Calculated properties

r2SCAN+rVV10 gives polar orthorhombic (Pca21) Hf0.25Zr0.75O2 with Sr on 3.12% of the cation sites and compensating vacancies on 1.56% of the O sites (stress-free, one quasi-random Zr24Hf7SrO63 cell) a mean bond length of Sr of 2.443 Å.